DFT results

According to PBEsol+D3(BJ), Ga2Zn2CaBa [P-3m1, #164] has an enthalpy of formation of -0.42 eV atom⁻¹.

At the PBEsol+SOC level, CdTe5 [P2/m, #10] (on the lattice of MnTe5) shows an average DOS within approximately ±0.4 eV of the Fermi level of 0.464 states/eV per atom.

According to GGA-PBEsol, NiAu2Zn3 [P4/mmm] has a minimum optical phonon frequency ω_min at the Γ point (imaginary modes negative) of 55.13 cm^-1, a ρph(300 K) in the ab plane of 8.260 μΩ-cm, a phonon resistivity ρph parallel to c at room temperature of 9.209 μΩ-cm, a λ of 0.415 and an electronic MFP λe (T = 300 K) of 11.30 nm.

According to TM, Cu3Au-type Ni3Mn (-2% uniaxial strain along [001]) has an average DOS within approximately ±0.2 eV of the Fermi level of 0.761 states/eV per atom, a ⟨vF⟩ of 3.226 10⁵ m/s, a spin polarization around the Fermi energy of 9.28 %, a maximum local spin moment of 3.287 Bohr magnetons, a strain energy per atom of 2.200 meV per atom and a uniaxial normal stress (compression negative) of -3.069 GPa. Measurements on unstrained Ni3Mn (Pm-3m) find an ordered moment of 3.2 μB (for Mn, ordered alloy).